Computed values

Task: estimate the r2SCAN result for intergranular thorium diffusion along the Σ3(111)[1-10] symmetrical tilt boundary in fcc iridium (remark: this method missed its lab check).
Answer: energy of the substitutional Th above the most stable state of Th there 0.00 eV and energy of the pair of substitutional Th and a vacancy on Ir sites above the most stable state of Th there 0.27 eV

Q: What does RPBE give for Th diffusion along the coincidence interface of Ir(111) with bcc Ta(110) (matched at 6:5 surface cells, rotated by 19.5°, Ta strained by 0.8% and -1.3%) (remark: the same calculation in r2SCAN missed its lab check; an idealized interface)?
A: The energy of the substitutional Th above the most stable state of Th there is 0.00 eV and the energy of the pair of substitutional Th and a vacancy on Ir sites above the most stable state of Th there is 0.01 eV.